First-principles data

HfTe$_5$ (hafnium telluride), 2D form by HSE06 (remark: doubtful) -> calculated widest gap in the density of states around E$_F$ 0.837 eV, calculated E$_{LUMO}$ − E$_{HOMO}$ 0.837 eV
RhPd2Cu5 in I4/mmm, (100) surface, 3.8 Å film by LDA -> workfunction 5.20 eV
Ni$_2$InSn$_2$ intermetallic, slab model of the (100) surface, thickness ≈ 9 Å, indexed as {100} in the underlying tetragonal cell, Bi substituted for the outermost Sn by PBEsol -> calculated electronic band gap 0.00 eV
cubic K$_2$NiPbN$_6$O$_{12}$ in Fm$\bar{3}$, neutral missing potassium atom ($\mathrm{V_{K}}$), 44-atom supercell by PBEsol -> calculated E$_{LUMO}$ − E$_{HOMO}$ 0.000 eV
cubic V$_6$WGe (vanadium tungsten germanide) in Pm$\bar{3}$, neutral antisite germanium on the vanadium sublattice ($\mathrm{Ge_{V}}$), 32-atom supercell by optPBE-vdW -> electronic density of states near the Fermi level (within about 0.4 eV) 0.969 states/eV per atom
orthorhombic BaTiO$_3$ (barium titanium oxide) in C222$_1$, cobalt-on-titanium substitution ($\mathrm{Co_{Ti}}$) (site 1 of 2), 1/6 substitution by PBEsol -> total spin magnetic moment of the cell 1 Bohr magnetons, largest single-site spin moment (m$_{max}$) 0.744 Bohr magnetons
Ca2SnO4 in Imma, In substituting for Sn, 1 in 4 by SevenNet-0 (machine-learned potential) -> substitutional energy 1.59 eV
CaV2O5 in P21/m, Ir substituting for Ca, 1 in 4 by HSE06 -> calculated widest gap in the density of states around E$_F$ 1.110 eV, calculated E$_{LUMO}$ − E$_{HOMO}$ 1.110 eV, total spin magnetic moment of the cell 1 Bohr magnetons, largest single-site spin moment (m$_{max}$) 0.706 Bohr magnetons
rhombohedral ScZrPSe(11$\bar{2}$0) surface in R3m, 7.3 Å thick by HSE06 -> calculated electronic band gap 0.00 eV
hexagonal MgAg$_3$Zn$_3$ intermetallic in P6$_3$/m, (10$\bar{1}$0) slab, 13.0 Å thick by HSE12 (remark: doubtful: it includes the strain energy of another functional's geometry) -> surface energy γ 1.00 J/m²
ScMnAsO in P4/nmm, neutral Mn vacancy, 32-atom cell by HSE06 (remark: doubtful) -> total spin magnetic moment of the cell 31.2 Bohr magnetons
Co2PtNi2Al5 in P4/mmm, (110) surface, 8.0 Å film by HSE06 -> workfunction 4.88 eV
cubic NbCoNiAl intermetallic in F$\bar{4}$3m, (110) slab, 4.2 Å thick by HSE06 -> net magnetic moment μ 0.25 μB/atom
monoclinic In$_7$GaP$_6$As$_2$ in Pm by PBEsol -> calculated widest gap in the density of states around E$_F$ 0.328 eV, calculated E$_{LUMO}$ − E$_{HOMO}$ 0.328 eV
rhombohedral perovskite KNbO$_3$, arsenic-on-oxygen substitution ($\mathrm{As_{O}}$), 1/21 substitution by HSE06 -> calculated widest gap in the density of states around E$_F$ 1.414 eV, calculated E$_{LUMO}$ − E$_{HOMO}$ 1.414 eV, total spin magnetic moment of the cell 1 Bohr magnetons, largest single-site spin moment (m$_{max}$) 0.407 Bohr magnetons
orthorhombic Ta$_6$W$_5$Mo intermetallic in Immm, (010) slab, 13.6 Å thick by HSE06 -> workfunction 4.91 eV
trigonal NiCu$_2$Zn$_3$ intermetallic in P$\bar{3}$m1, (10$\bar{1}$0) slab, 3.5 Å thick by r2SCAN+rVV10 -> surface energy γ 1.78 J/m²
orthorhombic Cs$_4$AuBr$_3$ (cesium gold bromide) in Cmmm, neutral missing gold atom ($\mathrm{V_{Au}}$), 32-atom supercell by DD-RSH-CAM -> calculated widest gap in the density of states around E$_F$ 3.055 eV, calculated E$_{LUMO}$ − E$_{HOMO}$ 1.836 eV, total spin magnetic moment of the cell 1 Bohr magnetons, largest single-site spin moment (m$_{max}$) 0.021 Bohr magnetons
monoclinic Sr$_4$Cu$_4$Si$_3$Ge$_5$ in Cm by r²SCAN -> calculated electronic band gap 0.00 eV
tetragonal V$_2$Pd intermetallic in P4/nmm by PBEsol -> frequency of the lowest Γ-point optical mode (negative values denote imaginary frequencies) 87.97 cm-1
RuIr2Co2 in P-3m1, (10-10) surface, 9.2 Å film by LDA (remark: doubtful: it includes the strain energy of another functional's geometry) -> surface energy γ 3.70 J/m²
α-Sn in Fd-3m, Y substituting for Sn, 1 in 32 by PBEsol+SOC (remark: doubtful: it includes the strain energy of another functional's geometry) -> substitutional energy 0.98 eV
trigonal Pd$_2$Ga$_2$Al intermetallic in P$\bar{3}$m1, (0001) slab, 10.3 Å thick by r²SCAN -> nearest-neighbor distance averaged over all atoms 2.528 Å, z$_{max}$ − z$_{min}$ of the slab's atomic positions 8.584 Å, minimum nearest-neighbour distance 2.505 Å
rhombohedral W$_4$C$_3$ (tungsten carbide) in R$\bar{3}$m, neutral native carbon interstitial ($\mathrm{C_{i}}$), 28-atom supercell, C-rich conditions by HSE06 (remark: doubtful: it includes the strain energy of another functional's geometry) -> energy of formation 0.24 eV
Pt2Al3 in P-3m1, V substituting for Pt, 1 in 18 by HSE06 -> electronic density of states near the Fermi level (within about 0.4 eV) 0.185 states/eV per atom, spin polarization near the Fermi level 7.50 %, total spin magnetic moment of the cell 3.993 Bohr magnetons, largest single-site spin moment (m$_{max}$) 2.831 Bohr magnetons
BaAgBiS3 in P21/m, neutral Ba-on-Bi antisite, 24-atom cell by MS-B86bl (remark: doubtful) -> total spin magnetic moment of the cell 0.330 Bohr magnetons, largest single-site spin moment (m$_{max}$) 0.043 Bohr magnetons
wurtzite ZnSe in P63mc, Si substituting for Zn, 1 in 18 by LDA (remark: doubtful: it includes the strain energy of another functional's geometry) -> substitutional energy 2.62 eV
tetragonal SrCa$_2$Zn$_2$ intermetallic in P4/mbm, magnesium-on-zinc substitution ($\mathrm{Mg_{Zn}}$), 1/12 substitution by PET-OMAD-S (machine-learned potential) -> substitutional energy 0.44 eV
monoclinic Hf$_2$Sn$_2$S$_5$Se$_3$ in Pm, neutral missing selenium atom ($\mathrm{V_{Se}}$) (site 3 of 3), 24-atom supercell by PBEsol (remark: doubtful: the moment doesn't fit the electron count, so bands are partly filled on this k-mesh) -> total spin magnetic moment of the cell 1.332 Bohr magnetons, largest single-site spin moment (m$_{max}$) 0.444 Bohr magnetons
kutnahorite (CaMnC$_2$O$_6$), bismuth-on-manganese substitution ($\mathrm{Bi_{Mn}}$), 1/4 substitution by LDA+U -> total spin magnetic moment of the cell 16 Bohr magnetons, largest single-site spin moment (m$_{max}$) 4.685 Bohr magnetons
monoclinic YBiO$_4$ (yttrium bismuth oxide) in P2/c, (001) slab, 10.9 Å thick by SevenNet-0+D3(BJ) (machine-learned potential) -> surface energy γ 1.25 J/m²
tetragonal LaNbPO(100) surface in P4/nmm, 6.0 Å thick by PBEsol+DMFT -> largest persistent d-electron local moment in the paramagnet 0.474 Bohr magnetons, maximum short-time (τ = 0) d-shell moment 1.772 Bohr magnetons, quasiparticle mass enhancement 1.287